Calculated properties

r2SCAN meta-GGA run on Os (P6_3/mmc, No. 194), freestanding 0.65-nm-thick (0001)-oriented thin film, slab of 3 atomic layers, ordered Cl adlayer (7.7 atoms/nm²) on the top surface, 300 K, transport along [1-100] (remark: not checked against measurements; the adsorbed atoms are so close that they probably repel and overlap) finished: ballistic conductance per unit width = 10.1 G₀/nm, specific ballistic conductance Gb/A = 1.20 ×10¹⁵ S/m², ratio of ballistic conductance per cross-sectional area to that of the bulk = 1.07, σ/σ_bulk (same constant τ) = 0.910, fraction of the adsorbate-free film's ballistic conductance along the same lattice direction = 0.829
PBEsol on rescaled r²SCAN geometries run on Cu (Fm-3m, No. 225), freestanding 1.14-nm-thick (110)-oriented thin film, slab of 9 atomic layers, ordered N adlayer (5.5 atoms/nm²) on the top surface, 300 K, transport along [1-10] (remark: not checked against measurements) finished: ballistic conductance per unit width = 8.81 G₀/nm, specific ballistic conductance Gb/A = 0.602 ×10¹⁵ S/m², ratio of ballistic conductance per cross-sectional area to that of the bulk = 0.509, σ/σ_bulk (same constant τ) = 0.252, fraction of the adsorbate-free film's ballistic conductance along the same lattice direction = 0.510
PBEsol + non-self-consistent spin-orbit coupling on rescaled r²SCAN geometries run on Re (P6_3/mmc, No. 194), freestanding 1.12-nm-thick (0001)-oriented thin film, conduction along [11-20] at 300 K, 5 atomic planes thick (remark: not checked against measurements) finished: ballistic conductance per unit width = 17.2 G₀/nm, specific ballistic conductance Gb/A = 1.20 ×10¹⁵ S/m², ratio of ballistic conductance per cross-sectional area to that of the bulk = 1.23, σ/σ_bulk (same constant τ) = 1.35
PBEsol on rescaled r²SCAN geometries run on TaN (P-6m2, No. 187), freestanding 1.3-nm-thick (0001)-oriented thin film, 9 atomic planes, Ta termination on each side, ordered Cl adsorption on the top surface at 6.7 atoms nm⁻², [1-100] transport at 300 K (remark: not checked against measurements; a slightly lower magnetic state may exist; the adsorbed atoms are so close that they probably repel and overlap) finished: conductance per unit width in the ballistic limit (Fermi energy shifted by -0.2 eV) = 6.73 G₀/nm, conductance per unit width in the ballistic limit (Fermi energy shifted by -0.1 eV) = 5.91 G₀/nm, conductance per unit width in the ballistic limit (Fermi energy shifted by +0.1 eV) = 3.91 G₀/nm, conductance per unit width in the ballistic limit (Fermi energy shifted by +0.2 eV) = 3.49 G₀/nm
r2SCAN meta-GGA run on TaAs (I41md), free-standing 0.59 nm thick (001) film, 4 atomic layers, unlike faces with the top one Ta-terminated, with 8.4 N atoms/nm² adsorbed in an ordered layer on the top face, 300 K, current along the more conductive in-plane <100> axis (remark: not checked against measurements) finished: conductance per unit width in the ballistic limit (Fermi energy shifted by -0.2 eV) = 6.16 G₀/nm, conductance per unit width in the ballistic limit (Fermi energy shifted by -0.1 eV) = 8.02 G₀/nm, conductance per unit width in the ballistic limit (Fermi energy shifted by +0.1 eV) = 4.56 G₀/nm, conductance per unit width in the ballistic limit (Fermi energy shifted by +0.2 eV) = 3.87 G₀/nm
RPBE on rescaled r²SCAN geometries run on IrSi (Pnma), free-standing 1.25 nm thick (101) film, 18 atomic layers, both faces Ir-terminated and cut 0.21 Å above the next Si layer, 300 K, current along [10-1] (remark: not checked against measurements; functionals differ widely on its moments) finished: ballistic conductance per unit width = 4.28 G₀/nm, specific ballistic conductance Gb/A = 0.263 ×10¹⁵ S/m², ratio of ballistic conductance per cross-sectional area to that of the bulk = 0.986, σ/σ_bulk (same constant τ) = 0.842
PBEsol on rescaled r²SCAN geometries run on Pd2Al3 (P-3m1, No. 164), freestanding 0.8-nm-thick (10-10)-oriented thin film, 7-atomic-layer slab, Al termination on both surfaces, 300 K, current ∥ [1-210] (remark: not checked against measurements) finished: conductance per unit width in the ballistic limit (Fermi energy shifted by -0.2 eV) = 4.21 G₀/nm, conductance per unit width in the ballistic limit (Fermi energy shifted by -0.1 eV) = 4.35 G₀/nm, conductance per unit width in the ballistic limit (Fermi energy shifted by +0.1 eV) = 4.93 G₀/nm, conductance per unit width in the ballistic limit (Fermi energy shifted by +0.2 eV) = 6.18 G₀/nm
PBEsol on rescaled r²SCAN geometries run on MoP (P-6m2, No. 187), freestanding 0.65-nm-thick (11-20)-oriented thin film, slab of 4 atomic layers, ordered O adlayer (5.6 atoms/nm²) on the top surface, 300 K, transport along [1-100] (remark: not checked against measurements; a lower magnetic state may have been missed; functionals differ widely on its moments) finished: conductance per unit width in the ballistic limit (Fermi energy shifted by -0.2 eV) = 2.20 G₀/nm, conductance per unit width in the ballistic limit (Fermi energy shifted by -0.1 eV) = 1.48 G₀/nm, conductance per unit width in the ballistic limit (Fermi energy shifted by +0.1 eV) = 2.56 G₀/nm, conductance per unit width in the ballistic limit (Fermi energy shifted by +0.2 eV) = 3.10 G₀/nm